rSCAN run on HfScLiCuSn4 [Pmm2] (remark: doubtful: it includes the strain energy of another functional's geometry) finished: ΔEf = -0.32 eV atom⁻¹